MgLi2SnS4 (P-42m) was studied in rSCAN, where its mh* (harmonic average over directions) equals 0.792 m_0.
Ba₄GaTaO₈ (Cmmm, No. 65) was studied in MACE-MPA-0 (machine-learned potential), where its lowest q = 0 optical phonon frequency ν_opt (minus sign if imaginary) equals 70.85 cm-1.
Within r²SCAN+SOC, Ba₂MnB₂O₆ (C2/m, No. 12) (spins ferromagnetic) is found to have a theoretical electronic band gap of 3.06 eV.
Within r2SCAN, Y₂SnTe₄ (Cm, No. 8) (at 0.5 GPa) is found to have a mh* (harmonic average over directions) of 0.824 m_0.
Within SCAN0, LiAg₂TaSe₄ (I4̄, No. 82) (-4.5% uniaxial strain along [100], other dimensions held) is found to have a theoretical electronic band gap of 2.88 eV.
stannite-type Cu₂ZnGeSe₄ (-1% biaxial strain in the (100) plane) was studied in r2SCAN, where its strain energy equals 1.149 meV per atom and its half-trace of the in-plane stress tensor (compression negative) equals -0.853 GPa.
Within PBEsol, Y₅Mo₂Se₁₂ (C2/m, No. 12) is found to have an atomic volume of 25.2 Å3/atom.
C₄N₅Te₃ (P1̄, No. 2) was studied in r²SCAN+D3(BJ)-ATM+SOC, where its theoretical electronic band gap equals 0.00 eV.